Calculated properties

AuRhS2 [P63/mmc] was studied in HSE06, where its calculated direct band gap equals 2.02 eV and its calculated band gap with SOC equals 1.51 eV.

Within r2SCAN+U, LiCrSiO4 [Pnma] is found to have a shear modulus μ of 96 GPa and an E of 236 GPa.

Within r²SCAN, A15 Mo3Sn [Pm-3n] is found to have a ρ_calc of 10.20 g cm⁻³, an E_hull (compound itself excluded from the hull) of 55 meV/atom, a cohesive energy per atom of 4.96 eV/atom and a density of states at the Fermi energy of 0.56 per eV per atom.

Sc7As3Se [P4/nmm] was studied in r²SCAN, where its ΔEf equals -1.22 eV/atom.

Within r2SCAN+rVV10, Cs3ICl2 [P4/mmm] is found to have a shear modulus μ of 11 GPa and an E of 27 GPa.

Bi4MgS7 [C2/m] was studied in HSE06 with spin-orbit coupling, where its offset of the lowest direct bandgap above the fundamental bandgap (HSE06 hybrid functional with spin–orbit interaction) equals 0.00 eV and its SOC-induced band gap narrowing (HSE06) equals 0.81 eV.

HfTi2SnC2Sb [P21/m] was studied in r²SCAN, where its ΔEf equals -0.72 eV/atom.

Within r2SCAN+rVV10, the (11-20) surface of Rb4Sc3Sb3Se8 [P-3m1] is found to have a γ_surf of 0.48 J m-2.

zinc selenite [Pnma] (start: r²SCAN) was studied in G₀W₀@r2SCAN, where its smallest direct quasiparticle gap from G0W0 on top of r2SCAN equals 6.13 eV and its minimum direct gap minus fundamental gap from G0W0 on top of r2SCAN equals 0.24 eV.

Hg6SiAs2S2F6 [P3m1] was studied in DD-r2SCANH with spin-orbit coupling, where its calculated bandgap equals 3.22 eV.

Within r²SCAN, ScMn2Fe4Sn6 [Cmmm] is found to have a shear modulus μ of 64 GPa and an E of 158 GPa.

Within r²SCAN, the (201) face of CoAl3 [Pnma] (spin polarisation off) is found to have a work function of 4.42 eV.

Within r2SCAN with spin-orbit coupling, by independent particles and with the shift to HSE06's gap, BiMg3Al5Te9 [P1] (gap: HSE06, wavelength: 589, thickness: 500) is found to have a variation of the optical absorption onset with polarisation (SOC included) of 0.22 eV, an upper limit of solar power conversion efficiency (PCE) for a 500 nm film with SOC included of 20.1 % and an IPA optical dielectric constant including spin-orbit interaction of 7.12.

Within HSE06, Sr2ZnO3 [C2/c] is found to have an atomic volume of 15.2 Å3/atom.

Sb7Te [R3m] was studied in r2SCAN+rVV10, where its ρ_calc equals 6.68 g cm⁻³, its E_hull (compound itself excluded from the hull) equals 47 meV/atom, its cohesive energy per atom equals 2.74 eV/atom and its density of states at the Fermi energy equals 0.38 per eV per atom.

Within r²SCAN, MnIr2 [Cm] is found to have a ρ_calc of 17.36 g cm⁻³, an E_hull (compound itself excluded from the hull) of 46 meV/atom, a cohesive energy per atom of 6.10 eV/atom and a density of states at the Fermi energy of 0.64 per eV per atom.